When Y5Zn4Al (100) (P4/mmm, #123) (5 Y termination above Zn4Al) is calculated with r2SCAN, the work function Φ is 3.11 eV.

We ran r2SCAN on the (111) surface of Nb3Al2N (P4132) (ending in Al over Nb3N) and found that its work function Φ is 3.90 eV.